{"compound": "NiAs-type NiBi", "space_group": "#194", "system": "(101̄0)-oriented surface, 7.1 Å film", "method": "DFT-PBEsol", "mean nearest-neighbor separation [Å]": 2.572, "distance between the top and bottom atomic planes of the slab [Å]": 5.778, "minimum interatomic distance [Å]": 2.489}
{"compound": "monoclinic Cu₂Zn", "space_group": "#12", "system": "(1 0 0)-oriented surface, 15.7 Å film", "method": "DFT-PBE", "mean nearest-neighbor separation [Å]": 2.556, "distance between the top and bottom atomic planes of the slab [Å]": 14.31, "minimum interatomic distance [Å]": 2.486}
{"compound": "Ga8Se7S", "space_group": "Cm", "system": "sheet, 2 layers", "method": "PBE+D3(BJ)", "mean nearest-neighbor separation [Å]": 2.446, "thickness d from the bottommost to the topmost atom [Å]": 12.80, "average spacing between adjacent layers [Å]": 7.936}
{"compound": "La", "system": "thin film exposing the (0001) face, about 9 Å thick, with Y for the outermost La", "method": "DFT-PBE", "mean nearest-neighbor separation [Å]": 3.547, "thickness d from the bottommost to the topmost atom [Å]": 5.600, "nearest-neighbour separation between a substitutional atom and the host film [Å]": 3.547}
{"compound": "rhombohedral ScTaPd₂Sn₂", "space_group": "#160", "system": "(112̄0)-oriented surface, 8.9 Å film", "method": "DFT-PBE", "mean nearest-neighbor separation [Å]": 2.663, "distance between the top and bottom atomic planes of the slab [Å]": 7.221, "minimum interatomic distance [Å]": 2.569}
{"compound": "rhombohedral InGaNAs", "space_group": "#160", "system": "(112̄0)-oriented surface, 5.7 Å film", "method": "DFT-PBE", "mean nearest-neighbor separation [Å]": 2.103, "distance between the top and bottom atomic planes of the slab [Å]": 4.626, "minimum interatomic distance [Å]": 1.863}
{"compound": "vacancy-ordered double perovskite Rb2PdCl6", "space_group": "Fm-3m", "system": "(111) surface, 22.8 Å film", "method": "DFT-r2SCAN", "mean nearest-neighbor separation [Å]": 2.586, "distance between the top and bottom atomic planes of the slab [Å]": 19.89, "minimum interatomic distance [Å]": 2.328}
{"compound": "MgZnO₂", "system": "thin film exposing the (112̄0) face, about 8 Å thick ({110} on the underlying cubic axes), with Sn for the outermost Mg", "method": "DFT-PBEsol", "mean nearest-neighbor separation [Å]": 2.026, "thickness d from the bottommost to the topmost atom [Å]": 6.648, "nearest-neighbour separation between a substitutional atom and the host film [Å]": 2.242}